Simulation summary

With DFT-HSE06, we obtain for Sc8AgGa2 (110) in C2/m (4.4 Å film) a density of states within about 0.2 eV of the Fermi level of 0.774 states/eV per atom. With optB88-vdW, we obtain for LaFe2C2 (010) in Fddd (8.5 Å film) a density of states within about 0.2 eV of the Fermi level of 0.530 states/eV per atom. Calculations on a thin (001)-oriented layer of MoPt6Ni5 (about 11 Å thick ({110} on the underlying tetragonal axes), with Pd for the outermost Ni) with DFT-PBEsol yield a density of states within about 0.2 eV of the Fermi level of 1.150 states/eV per atom, a spin polarisation near the Fermi level of -29.32 % and a largest spin moment on one atom of 0.505 μB. With SG4, we obtain for a (10-10) film of Y3RhGa3Sn2 (about 12 Å thick (on the ordered crystal's own axes), with Ge for the outermost Sn) a density of states within about 0.2 eV of the Fermi level of 0.363 states/eV per atom. With DFT-HSE06, we obtain for Sc4Pt2AgZn (11-20) in R-3m (7.0 Å film) a density of states within about 0.2 eV of the Fermi level of 0.572 states/eV per atom. With DFT-r2SCAN, we obtain for Mn3Fe5 (11-20) in R-3m (6.1 Å film) (remark: doubtful) a density of states within about 0.2 eV of the Fermi level of 0.834 states/eV per atom, a spin polarisation near the Fermi level of -45.16 % and a largest spin moment on one atom of 3.569 μB. With N12, we obtain for Pd2Au3In8 (100) in Cmmm (9.2 Å film) a density of states within about 0.2 eV of the Fermi level of 0.421 states/eV per atom. Calculations on Ti6TaCo5 (001) in Immm (18.9 Å film) with DFT-PBEsol yield a density of states within about 0.2 eV of the Fermi level of 1.009 states/eV per atom, a spin polarisation near the Fermi level of 1.26 % and a largest spin moment on one atom of 0.232 μB. With DFT-HSE06, we obtain for the (010) surface of Mg2Rh3Si in Cmmm (19.0 Å film) a density of states within about 0.2 eV of the Fermi level of 0.220 states/eV per atom. With DFT-PBEsol, we obtain for Pd6CuAl2 (100) in Fmmm (6.0 Å film) (remark: doubtful) a density of states within about 0.2 eV of the Fermi level of 0.399 states/eV per atom. With DFT-HSE06, we obtain for FeAlGe (001) in P4/nmm (16.4 Å film) a density of states within about 0.2 eV of the Fermi level of 0.317 states/eV per atom. Calculations on Nb3W4Mo (110) in P4mm (9.0 Å film) with DFT-HSE06 yield a density of states within about 0.2 eV of the Fermi level of 0.542 states/eV per atom. With DFT-r2SCAN, we obtain for Ag5Sn in Cmmm a density of states within about 0.2 eV of the Fermi level of 0.276 states/eV per atom. With DFT (LDA), we obtain for Y2NiIn in P4/mmm a density of states within about 0.2 eV of the Fermi level of 0.645 states/eV per atom. Calculations on the (100) surface of LaRhGa in P4/nmm (6.4 Å film) with HSE12s yield a density of states within about 0.2 eV of the Fermi level of 0.576 states/eV per atom. With r2SCAN+SOC, we obtain for SrLaCu2As2 (11-20) in P-3m1 (4.2 Å film) a density of states within about 0.2 eV of the Fermi level of 0.803 states/eV per atom.